DFT results

Calculations on Cu2SSe [#156] with DFT (PBE) yield a density of states within about 0.2 eV of the Fermi level of 0.812 states/eV per atom.

With DFT (PBE), we obtain for titanium orthosilicate [#109] (at p = 6 GPa) a lattice constant a of 6.180 Å, a lattice constant c of 5.729 Å, a density of 4.248 g/cm³, a mean distance to the nearest neighbour of 1.792 Å, a shortest distance from O to its first shell of neighbours of 1.745 Å and a longest distance from O to its first shell of neighbours of 1.974 Å.

Calculations on BaBiS2F [#129] with rev-vdW-DF2 (remark: doubtful; without LO-TO splitting) yield a top optical phonon of 351 cm-1.

With DFT (r2SCAN), we obtain for LiNbO3-type InFeO3 [R3c] (+1% biaxial strain in the (11-20) plane) (remark: not the ground state) a strain normal to the (11-20) plane of -0.824 %.

With vdW-DF2, we obtain for rhombohedral Ba2BiTaO6 (-3% equibiaxial strain in (0001), other strain components zero) a mean electron mass of 0.49 m_e.

With SevenNet-0 (machine-learned potential), we obtain for the mercury zinc sulfide HgZnS2 [#156] an energy of formation of -0.43 eV/atom.

With rigid-ion Morse (force field), we obtain for 2H-CuAlO2 [P63/mmc] (-4.5% uniaxial strain along [0001]) an energy relative to the unstrained cell of 54.30 meV/atom and a uniaxial stress, positive in tension of -40.84 GPa.

Calculations on the gallium aluminum antimonide GaAlSb2 [#160] (+1.2% isotropic strain within the (0001) plane) with DFT (PBEsol) yield a lattice constant a of 4.396 Å, a lattice constant c of 21.14 Å, a density of 4.792 g/cm³, a mean distance to the nearest neighbour of 2.664 Å, a shortest distance from Al to its first shell of neighbours of 2.673 Å and a longest distance from Al to its first shell of neighbours of 2.681 Å.